We ran SevenNet-0 (machine-learned potential) on UPt2 (space group Cmcm) and found that its formation energy is -0.7 eV/atom.
When FePt4PdSb (space group P4/mmm) is calculated with SevenNet-0 (machine-learned potential), the formation energy is -0.2 eV/atom.
We ran PET-OMAD-S (machine-learned potential) on LaCuCdAs2 (space group P3m1) and found that its formation energy is -0.7 eV/atom.
We ran HSE06 on Zn2PtO4 (space group Imma) (Imma order with 46% unlike pairs) (remark: doubtful: it includes the strain energy of another functional's geometry) and found that its formation energy is -0.8 eV/atom.